Calculated properties

According to r²SCAN, a Pb dopant on a Ga site (2-fold site) in Ga5Pd (space group I4/mcm) (1-in-20 replacement) has a lattice constant a of 6.494 Å, a cell length c of 10.14 Å, an average nearest-neighbor distance at the 2-coordinate dopant site of 2.677 Å and a relative change in mean atomic volume of 4.394 %.

According to GGA-PBEsol, a Sb dopant on a Si site in orthorhombic MgSiN2 (space group Pna21) (1-in-8 replacement) has a lattice constant a of 5.412 Å, a lattice parameter b of 6.476 Å, a cell length c of 5.062 Å, an average nearest-neighbor distance at the 4-coordinate dopant site of 2.073 Å and a relative change in mean atomic volume of 4.044 %.

At the GGA-PBEsol level, MoSiC2 (space group P63mc) shows a lattice constant a of 3.092 Å, a cell length c of 11.10 Å, a calculated density of 5.348 g/cm3, a mean nearest-neighbour (NN) spacing of 1.926 Å and a smallest interatomic separation of 1.875 Å.

At the GGA-PBE level, a Sb dopant on a Si site in FeSi-type RuSi (space group P213) (1-in-16 replacement) shows a lattice constant a of 4.772 Å, an average nearest-neighbor distance at the 13-coordinate dopant site of 2.822 Å and a relative change in mean atomic volume of 2.409 %.

At the GGA-PBE level, a (11-20) thin film of AlGaN2 (thickness t ≈ 8 Å) shows a lattice constant a of 5.143 Å, a lattice parameter b of 5.493 Å, a mean nearest-neighbour (NN) spacing of 1.871 Å and a thickness excluding van der Waals radii of 6.463 Å.

According to GGA-PBEsol, S substituting for Se (next to 4 Zn) in Cd2Zn3Se3Te2 (space group Cm) (1 in 9) has a lattice constant a of 7.287 Å, a lattice parameter b of 4.208 Å, a cell length c of 17.55 Å, an average nearest-neighbor distance at the 4-coordinate dopant site of 2.411 Å and a relative change in mean atomic volume of -0.891 %.

At the GGA-PBE level, F substituting for O (site 6 of 6) in Mg2Ga3AlO8 (space group Cm) (12.5% F) shows a lattice constant a of 10.52 Å, a lattice parameter b of 6.075 Å, a cell length c of 6.061 Å, an average nearest-neighbor distance at the 4-coordinate dopant site of 2.191 Å and a relative change in mean atomic volume of 6.114 %.

At the r²SCAN level, a Ta dopant on a Nb site in C40 NbSi2 (doped with 11.1% tantalum) shows a lattice constant a of 4.791 Å, a cell length c of 6.576 Å, an average nearest-neighbor distance at the 10-coordinate dopant site of 2.706 Å and a relative change in mean atomic volume of -0.090 %.